Computed values

r2SCAN run on SrSn3 (R-3m), neutral Sr vacancy, site 6c at 0 0 0.14, Sr-rich finished: unrelaxed formation energy = 2.72 eV
r²SCAN+rVV10 run on Ca4 Rh1 (Cmce), neutral vacant Rh site, Rh-rich conditions finished: unrelaxed formation energy = 0.88 eV, change of net moment = 0.0 μB
r2SCAN run on Ag3 As1 S4 (Pmn2₁), neutral vacant As site, As-rich conditions (remark: ends as S on As's site beside a vacancy of S) finished: unrelaxed formation energy = 5.79 eV
r2SCAN run on Ag2CdSiS4 (Pmn21), neutral Cd vacancy, Cd-rich finished: unrelaxed formation energy = 3.39 eV, change of net moment = 0.0 μB
r2SCAN run on SmZn12 (I4/mmm), neutral Sm vacancy, Sm-rich finished: unrelaxed formation energy = 4.15 eV
r2SCAN run on B4 Rh8 Zn5 (Cmmm), neutral vacant Zn site, 4h site at (0.15, 0, 0.5), Zn-rich conditions finished: unrelaxed formation energy = 1.71 eV, change of net moment = 0.0 μB
r2SCAN run on Nd2 O2 Se1 (P3̄m1), neutral vacant O site, O-rich conditions finished: unrelaxed formation energy = 6.58 eV, change of net moment without 4f moments = 0.0 μB
r²SCAN+rVV10 run on Se1 Te1 Zn2 (Cm), neutral vacant Se site, 2a site (0.18, 0, 0.05), Se-rich conditions finished: unrelaxed formation energy = 4.61 eV, change of net moment = 0.0 μB
r2SCAN run on W2B (I4/mcm), neutral B vacancy, B-rich finished: unrelaxed formation energy = 2.09 eV, change of net moment = 0.0 μB
r2SCAN run on Al1 La3 S7 Ti1 (P6₃), neutral vacant S site, 6c site (0.1, 0.58, 0.28), under S-rich conditions finished: unrelaxed formation energy = 4.33 eV, change of net moment = 0.0 μB
r2SCAN run on Co1 Ga3 (P4₂/mnm), neutral vacant Ga site, 4c site (0, 0.5, 0), under Ga-rich conditions finished: unrelaxed formation energy = 1.40 eV, change of net moment = 0.0 μB
r2SCAN run on γ-BaP₂O₆, neutral vacant P site, Wyckoff position 4e at (0.21, 0.7, 0.58), P-rich limit finished: unrelaxed formation energy = 15.53 eV, change of net moment = 1 μB
r2SCAN run on Au2 F8 Zn1 (P2₁/c), neutral vacant Zn site, Zn-rich conditions finished: unrelaxed formation energy = 8.75 eV, change of net moment = 2 μB
r²SCAN+rVV10 run on Mg1 Se2 Zn1 (R3m), neutral vacant Se site, 3a site (0, 0, 0.62), Se-rich conditions finished: unrelaxed formation energy = 4.69 eV, change of net moment = 0.0 μB
r2SCAN run on Cu1 Ge1 Sc1 (P6̄2m), neutral vacant Cu site, Cu-rich conditions finished: unrelaxed formation energy = 1.27 eV, change of net moment = 0.0 μB
r2SCAN run on C3 V2 Zr2 (C2/m), neutral vacant vanadium site, V-rich conditions finished: unrelaxed formation energy = 5.22 eV, change of net moment = 0.0 μB